Calculated properties

According to PBEsol, Ga2In2P3As (space group Cmm2, No. 35) (ordered variant in P1) has a relative energy vs. Cmm2 ordering of -0.003 meV/atom.